First-principles data

| Formula | Symmetry | System | Functional | Remark | Result |
|---|---|---|---|---|---|
| cubic diamond (carbon) | - | Ge<sub>C</sub>–Be<sub>C</sub> pair, energetically preferred configuration in each charge state | DFT-r2SCAN | - | V<sub>rel</sub> (q = -1, E<sub>F</sub> = VBM) 13.4 Å3; relaxation volume for q = -1, E<sub>F</sub> at the CBM 12.5 Å3; slope of defect formation energy vs. (001) biaxial tensile strain, charge state -1, Fermi level at VBM -671 meV/%; strain sensitivity of the defect formation energy under [110] uniaxial tensile stress, signed minimum over orientations (q = -1, Fermi level at VBM) -400 meV/%; strain coefficient of the formation energy (tension positive) for uniaxial loading along [110] with free lateral relaxation, most positive over orientations, charge -1, Fermi level at E<sub>V</sub> -262 meV/% |
| IrSi (iridium monosilicide) | No. 62 | W<sub>Si</sub> | PBEsol on r2SCAN geometries | not checked against measurements | W impurity formation energy, referenced to bulk W and bulk Si 2.74 eV |
| GaAs (F-43m) with Ca on 6.25% of the Ga sites (1.4×10²¹ cm⁻³) | - | periodic array of neutral dopants, at the undoped r2SCAN lattice, no spin-orbit coupling | DFT-r2SCAN | not checked against measurements | VBM energy of the doped crystal relative to the pristine VBM, after alignment at the host cores 0.080 eV; retained spectral weight at the valence band maximum (VBM) 88 %; percentage contribution of calcium to the valence band maximum (VBM) 4.4 %; ΔE<sub>C</sub> on doping (host-core aligned) 0.139 eV; band-unfolding weight of the CBM state 84 %; projection of the CBM state onto Ca 0.1 % |
| a-InGaZnO (In:Ga:Zn = 10:1:1) | - | In atom (with a share of the trapped electrons; neighbours O at 2.08, 2.09 and 2.24 Å; nearest metal In at 2.92 Å; 1.36 Å from the defect) at an O vacancy (charge 0; the missing O was bonded to 4 In; nearest metals In at 1.4 Å, In at 2.1 Å, In at 2.2 Å, In at 2.5 Å and In at 3.8 Å) | DFT-r2SCAN | such values missed their lab check, which had only other elements; a learned potential made the glass; it may ionize in a larger cell | nuclear quadrupole interaction constant C_Q(¹¹⁵In) 278 MHz; EFG asymmetry parameter η 0.41 |
| Nb<sub>2</sub>O<sub>5</sub> in non-crystalline form | - | one triplet O2 molecule | r2SCAN+rVV10 | not checked against measurements; a learned potential made the glass; the search can miss sites where the gas takes an electron or reacts; in some cells counted from a lower form of the glass | binding energy at the deepest site in the host (free gas as zero, negative if bound, median across 5 cells) -0.16 eV; E<sub>sol</sub> + ΔZPE (lowest-energy site, free-gas reference, negative if bound, median of 5 cells) -0.12 eV |
| Aurivillius-phase strontium bismuth tantalate | No. 36 | Pt<sub>Ta</sub> | DFT-r2SCAN | the spin is unsure | local magnetic moment on the Pt atom in charge state +1, within its PAW sphere 0.61 μ_B; local magnetic moment on the Pt atom in charge state 0, within its PAW sphere 0.31 μ_B |
| Al<sub>3</sub>As<sub>4</sub>In | No. 215 | Ta<sub>i</sub>, ordered alloy | DD-RSH-CAM | a lower state may be missing; this method missed its lab check on levels | zero-phonon line for hole capture in charge state +1 1.19 eV; Franck–Condon relaxation energy on hole trapping by the +1 charge state 0.16 eV; mean phonon energy E<sub>ph</sub> for capture of a hole by the +1 charge state 33 meV; lower bound to the Huang-Rhys S factor for hole capture at a centre in charge state +1 5.0; crossing-point barrier for nonradiative multiphonon hole capture by the center in charge state +1 1.66 eV; luminescence band maximum for radiative capture of a hole by the defect with charge +1 1.03 eV |
| HfO<sub>2</sub> (hafnia) | No. 29 | Si<sub>Hf</sub>–Sc<sub>Hf</sub> pair, charge -2, spin 1/2, about C1 symmetry, nucleus: O with 3 Hf at 2.07 to 2.18 Å, 2.58 Å from the atom with the most spin | PBEsol on HSE06 geometries | the electron may be partly the host's own | a<sub>iso</sub>(¹⁷O) -21.8 MHz; ¹⁷O dipolar hyperfine coupling T (A∥ = a<sub>iso</sub> + 2T) -3.08 MHz; ¹⁷O C<sub>Q</sub> 1.31 MHz; net unpaired spin inside the atomic Voronoi polyhedron 0.034 electrons |
| the reaction Al(CH3)3* + WOF4* → Al(CH3)3F* + WOF3* on W(110) | - | - | optB88-vdW//rev-vdW-DF2 | this method puts whole depositions too far uphill; a pose with a barely broken bond is lower | ΔE<sub>rxn</sub> (species adsorbed separately) -0.67 eV |
| a free-standing (011) film of 12 cation layers cut from polar orthorhombic (Pca21) Hf0.5Zr0.5O2 | - | polar axis c, Hf and Zr in alternate planes, with 1 × (F⁻ added on the positive face and O replaced by F on the negative face) per 37 Å² cell | r2SCAN+rVV10 | not checked against measurements; the bare film is only metastable | ΔE<sub>rxn</sub> per surface charge pair for bare slab + HF → modified slab + H<sub>2</sub>O -5.080 eV; ionisation energy change ΔIE from the bare film (bulk band-edge reference, two-face average) 1.11 eV |
| a-SiO<sub>2</sub> (4.1 OH/nm²) | - | band of the O-H stretch of hydrogen-bonded OH bonded to Si (one mode per cell) at the reacting site after the step O-H* + SiMe3Cl → O-SiMe2Cl* + CH4, cell area 1.5 nm² | rev-vdW-DF2 | not checked against measurements; one small patch, and a learned potential made the glass; the product may have lower forms | I<sub>IR</sub> per cell (E ⊥ surface) 14 km/mol |
| substitutional Be on the Ta site in amorphous Ta<sub>75</sub>Si<sub>25</sub> | - | arithmetic mean over sites | RPBE on r2SCAN geometries | not checked against measurements; a learned potential made the glass | E<sub>sub</sub> (vs. bulk Be and bulk Ta) 0.43 eV |
| amorphous In-Zn oxide (In:Zn = 2:1) | - | In atom (bonded to 5 O; to 6 O without the defect; 3.80 Å from the defect) at interstitial H (charge -1; as a hydroxyl; nearest metals Zn at 2.5 Å, In at 2.6 Å, In at 2.6 Å, Zn at 2.7 Å and In at 2.9 Å) | HSE06 on r2SCAN geometries | such values missed their lab check, which had only other elements; a learned potential made the glass; it may ionize in a larger cell; metals trap two of the electrons, and in HSE06 such forms are almost never as stable as charge +1; includes a lasting rearrangement of the glass | nuclear quadrupole interaction constant C_Q(¹¹⁵In) 193 MHz |
| h-boron nitride | - | V<sub>B</sub>–N<sub>B</sub> pair, at the measured lattice, charge 0, spin 1/2, about Cs symmetry, nucleus: B with 3 N at 1.39 to 1.49 Å, 1.39 Å from the atom with the most spin | r2SCAN on HSE06 geometries | in a test radical the isotropic part was over 25% off the all-electron value | ¹¹B isotropic HFCC 5.83 MHz; axial part b of the boron-11 hyperfine tensor (where A∥ = a + 2b) 5.93 MHz |
| near-interface Zn_Hf in an a-HfO<sub>2</sub>/a-InGaZnO<sub>4</sub> stack | - | 0.5 Å from interface 2 in a-HfO<sub>2</sub>, coordinated by 8 O | DFT-HSE06 | one site in one model | net spin polarization N↑ − N↓ in charge state -2 0.00 μ_B; shortest interatomic distance from the Zn atom to a bonded neighbour, O, charge state -2 1.925 Å; atomic charge of Zn in the intrinsic atomic orbital basis, charge state -2 1.51 e |
| bilayer of CdI<sub>2</sub>-type ZnBr<sub>2</sub> on ZrS<sub>2</sub> with parallel layers in AbC/BcA stacking | - | site letters run upward, cations lowercase and anions uppercase, layers constrained to equal in-plane lattice constants | HSE06 on r2SCAN+rVV10 geometries | not checked against measurements | valence band edge E<sub>v</sub> at the zone centre relative to the vacuum above the top surface -7.106 eV; projected weight of the highest-energy valence band state on layer 1 from the bottom 100 %; projected weight of the highest-energy valence band state on layer 2 from the bottom 0.00 %; CBM energy at the M point referenced to the top-surface vacuum level -5.030 eV; fraction of the CBM probability density in layer 1 from the bottom 100 %; fraction of the CBM probability density in layer 2 from the bottom 0.00 % |
| pristine β-Si<sub>3</sub>N<sub>4</sub>(0001) | - | C atom (bonded to 2 F and C, and to Si of the surface) of intact adsorbed hexafluorobutadiene, at a coverage of 0.67/nm² | r2SCAN ΔSCF on r2SCAN+rVV10 geometries | its lab check passed, but had no case like this; the surface is metastable, as it has a lower form; at best metastable, as a reacted form is lower | BE(C 1s) relative to E<sub>vac</sub> of the surface prior to adsorption (single-line experimental calibration) 294.21 eV |
| wurtzite zinc oxide | - | Se<sub>O</sub>, spin magnetic moments of 0 and 1 μB in charge states +2 and +1, respectively | DFT-HSE06 | one vibration describes it poorly; from an extrapolated curve; such barriers missed their lab check, and real ones can be far lower | classical barrier for electron capture at charge state +2 (configuration-coordinate diagram) 0.01 eV; non-radiative electron-capture barrier by Marcus theory, starting from charge state +2 0.02 eV; E<sub>b</sub> (Marcus), hole capture, q = +1 0.33 eV |
| Si3≡C• + NH<sub>2</sub> near the polar-face SiO<sub>2</sub>/4H-SiC interface | - | 1.0 Å from the SiO<sub>2</sub>/4H-SiC(000-1) C-face interface (interface 2), on the 4H-SiC side | HISS | one site in one model; the site was built around H, so may be tight; a lower structure may be missing; its depth differs with its charge; not checked against measurements | passivation reaction energy (negative if exothermic) exchanging atoms with N2 molecules and H2 molecules (Fermi level at mid-gap of 4H-SiC) -1.06 eV; passivation energy ΔE<sub>pass</sub> with NH<sub>3</sub> as precursor and 1/2 H<sub>2</sub> as by-product (negative = exothermic), E<sub>F</sub> at midgap of 4H-SiC 0.17 eV |
| amorphous In-Ga-O with In:Ga = 1:2 | - | In atom (bonded to 5 O; to 6 O without the defect; 2.22 Å from the defect) at an O vacancy (charge +2; the missing O was bonded to 1 In and 2 Ga; nearest metals Ga at 2.0 Å, Ga at 2.1 Å, In at 2.2 Å, Ga at 3.3 Å and Ga at 3.5 Å) | HSE06 on r2SCAN geometries | such values missed their lab check, which had only other elements; a learned potential made the glass | nuclear quadrupole interaction constant C_Q(¹¹⁵In) -220 MHz |
| a-InGaZnO (In:Ga:Zn = 3:2:1) | - | Zn atom (neighbours O at 1.98, 1.98, 1.99, 2.05 and 2.29 Å; nearest metal Ga at 2.93 Å), quenched, defect-free, sample ID 5 | r2SCAN ΔSCF | not checked against measurements; a learned potential made the glass | zinc 2p core-level binding energy minus its mean value in the film without defects -0.20 eV |
| reconstructed clean C54-TiSi<sub>2</sub>(001) after adsorption of 3.8 O per nm² | - | reaction 1/2 O2(g) → O(surface), 1.57 nm² surface cell | RPBE//r2SCAN+rVV10 | not checked against measurements; a rebuilt layer, which a real surface needn't reach | mean reaction energy between zero coverage and this coverage -3.53 eV; mean reaction energy between 0.6 nm⁻² and this coverage -3.48 eV |
| aqueous In-As scission with H<sub>2</sub>SO<sub>4</sub> as the etching species (In(OH)<sub>2</sub>(H<sub>2</sub>O)-AsH<sub>2</sub> cluster for InAs) | - | explicit solvation by 3 extra waters, 1 molar etchant in preassociated form, bond from metal to entering group formed first | r2SCAN-D4/SMD//B3LYP-D4 | this method missed its lab check; includes the metal's uptake of water; the metal may hold too few waters | Gibbs free energy change from the isolated reactants to transition state 3 (indium–arsenic bond scission) at 25 °C -25.9 kJ mol⁻¹; product-complex free energy at 25 °C, referenced to the free reactants -57.1 kJ mol⁻¹ |
| Σ7 (21-30)[0001] symmetric tilt grain boundary in hcp Ru | - | 0 K tensile test along the GB normal without lateral cell relaxation, 450 eV cutoff, 54-site bicrystal with a minimum width of 4.3 Å and a boundary every 12 Å | RPBE | not checked against measurements; usually a few % past an instability | peak normal stress σ<sub>max</sub> in an ab initio tensile test 26.8 GPa |
| SiH<sub>2</sub>I<sub>2</sub>* → SiH<sub>2</sub>I* + I* on Co/Si-terminated CoSi(100) with 2.6 acac per nm² | - | 1.56 nm² cell, acac: acetylacetonate | r2SCAN+rVV10//rev-vdW-DF2 | the same calculation in rev-vdW-DF2 missed its lab check on clean surfaces' barriers; the slab's lower magnetic state isn't used; the clean surface's cell may differ in width | difference in gas-referenced transition-state energy between the covered and clean surfaces (covered − clean) 1.70 eV |
| reaction Si3H8* → SiH3SiH2* + SiH3* on Si-terminated CoSi2(111) precovered with 1.3 iPr-amd per nm² | - | 1.49 nm² cell, iPr-amd: N,N'-diisopropylacetamidinate | optB88-vdW//rev-vdW-DF2 | the same calculation in rev-vdW-DF2 missed its lab check on clean surfaces' barriers; a lower path, on which other bonds change too, may exist; only an estimate, as no saddle converged | forward barrier E<sub>a</sub>,fwd, referenced to the adsorbed reactant 0.87 eV; E<sub>a</sub> of the reverse step, with the products adsorbed apart as the reference 1.84 eV; E<sub>TS</sub> − E(gas-phase reactant) 0.31 eV |
| molybdenum (110) with 0.5 monolayer of adsorbed oxygen in threefold hollow sites, forming a (2×1) superstructure | - | one impact of a neutral 50 eV Ar atom, perpendicular impact on a slab at 0 K, lateral offsets of 0.72 Å from O lying 1.1 Å above the uppermost host atom and 0.97 Å from Mo lying 0.1 Å below it, depth positive below that atom | r2SCAN molecular dynamics | one trajectory, not a mean | projectile's kinetic energy 41.2 fs into the simulation 6.67 eV; projectile's kinetic energy 52.5 fs into the simulation 6.73 eV; projectile's kinetic energy 63 fs into the simulation 6.92 eV; projectile's kinetic energy 85.4 fs into the simulation 7.08 eV; projectile's kinetic energy 96.5 fs into the simulation 7.08 eV |
| gas-phase dissociation CoFCl(tmeda) → CoF(tmeda) + Cl | - | tmeda: tetramethylethylenediamine | B2GP-PLYP-D3(BJ)//ωB97X-D3(BJ) | not checked against measurements; spin-contaminated | dissociation energy at 0 K 4.77 eV |
| monoclinic gallium(III) oxide | - | O<sub>i</sub>–H<sub>i</sub> pair, total spin moment of 1 μB in the 0 charge state and 0 μB in the -1 charge state, with a metastable structure in the -1 charge state | DD-r2SCAN | one charge is never the lowest (negative U); such values missed their lab check | E(q = 0, R<sub>eq</sub> of q = -1) − E(q = 0, R<sub>eq</sub> of q = 0) 1.90 eV; S (q = 0, from the q = -1 geometry) 55; effective vibrational quantum ħΩ at charge 0 along the generalized coordinate Q between charge states 0 and -1 31 meV; E(q = -1, R<sub>eq</sub> of q = 0) − E(q = -1, R<sub>eq</sub> of q = -1) 2.20 eV; S (q = -1, from the q = 0 geometry) 55; effective vibrational quantum ħΩ at charge -1 along the generalized coordinate Q between charge states 0 and -1 37 meV |
| amorphous Ga-Zn-O with Ga:Zn = 5:1 | - | Ga atom (bonded to 4 O; to 5 O without the defect; 3.02 Å from the defect) at interstitial H (charge -1; as H on metal; nearest metals Ga at 1.6 Å, Ga at 1.6 Å, Ga at 2.9 Å, Ga at 3.0 Å and Ga at 3.3 Å) | DFT-r2SCAN | not checked against measurements; a learned potential made the glass; usually not the lowest form at this charge; without the cell's charged background, about 0.2 eV higher per unit of positive charge; with the core hole its sign may differ | initial-state Ga 1s core-level shift (CLS) from the mean Ga binding energy in the defect-free film -0.46 eV; Ga 1s binding energy shift without final-state effects, relative to the same atom in the absence of the defect -0.40 eV |
| bare Ag(111) | - | surface Ag atom (bonded to H and 9 Ag; 0.1 Å above the adsorbate-free surface's top heavy atom; one of 2 alike) beside the adsorbed product of the step N2H4 → NHNH2* + H* (N2H4 dissociates at a bond to H), coverage 0.87 per nm² | r2SCAN+rVV10 | the product may have lower forms | r(Ag-H) 1.90 Å; length of the shortest silver–silver bond 2.83 Å; d<sub>max</sub>(Ag–Ag) 2.94 Å |
| 3C-gallium phosphide | - | Ca<sub>Ga</sub> | DFT-r2SCAN | this charge state isn't settled | r<sub>min</sub>(Ca–P), charge state q = +1 2.67 Å; off-centre displacement of the Ca atom at charge +1 0.98 Å |